First-principles data

With PBE+D3(BJ), we obtain for a 2D form of t-barium tetrafluorostannate (2-layer) a conduction band minimum below the vacuum level of 2.11 eV.
With PBE, we obtain for the (111) surface plane of antifluorite potassium telluride (slab thickness = 19.0 Å) a conduction band minimum below the vacuum level of 1.45 eV.
Calculations on a neutral N interstitial in HfTa4C5 (space group C2/m) (30-atom cell, from the pure elements) with r2SCAN+rVV10 (remark: doubtful: it includes the strain energy of another functional's geometry) yield a defect formation enthalpy ΔHf of 3.88 eV.
With PBEsol, we obtain for the neutral Se vacancy in LiSbSe2 (space group R-3m) (calculated in a cell of 28 atoms) an average outward displacement of the defect's nearest neighbors of -0.019 Å and a maximum host-atom displacement of 0.234 Å.
With TPSS, we obtain for Ga at the Ge position (site 1 of 2) in HfGe2SiO8 (space group Pmmm) (substituted fraction x = 1/6) (remark: doubtful: it includes the strain energy of another functional's geometry) a substitution energy of 0.84 eV.
Calculations on Si at the As position in Mg3Sb2As2P2 (space group Cmm2) (dopant: Si, 12.5%) with r²SCAN yield a N(E) within ~0.4 eV of EF of 0.259 states/eV per atom.
Calculations on the (010) surface plane of ordered Sn0.5Ge0.5O2 (space group P2_1/c) (slab thickness = 4.6 Å) with PBEsol yield a surface energy per unit area of 1.14 J/m^2.
With PBE+D3(BJ), we obtain for SrBaF2ClI (space group Pm) a cell volume per atom of 25.3 A^3/atom.
With PBE, we obtain for the (100) surface plane of AlGa2In2As5 (space group Imm2) (slab thickness = 8.2 Å) a conduction band minimum below the vacuum level of 3.82 eV.
With rev-vdW-DF2, we obtain for a 2D form of B2CSe (space group R3m) (2-layer) a mean NN distance of 1.745 Å, a vertical height h between the lowest and highest atoms of 8.750 Å and an average interlayer distance d of 5.931 Å.
With PBE, we obtain for the (11-20) surface plane of GaBSb2 (space group R3m) (slab thickness = 6.1 Å) a surface energy per unit area of 0.34 J/m^2.
With MACE-MPA-0+D3(BJ) (machine-learned potential), we obtain for Zn at the Ga position in GaIn3Se2S2 (space group P3m1) ((0001)-oriented, in-plane biaxial strain of -3%, 1 of 4 sites doped) a substitution energy of 0.72 eV.